Cu (No. 225), Zr_Cu-H_i pair, 108-site supercell, 4.07 Å apart, sharing 1 host neighbour, H beside 6 Cu
functional: r2SCAN
change in total relaxation volume on association of the two defects: 0.3 Å³
greatest distance moved by a host atom: 0.12 Å
Zr Bader charge: 1.50 e
minimum Zr-Cu distance: 2.62 Å
off-centre shift of zirconium relative to its lattice site: 0.02 Å
H Bader charge: -0.29 e